At the r²SCAN+U level, Co<sub>5</sub>Na<sub>3</sub>O<sub>10</sub> in Cm shows a distance to the next valence band of its spin of 0.01 eV.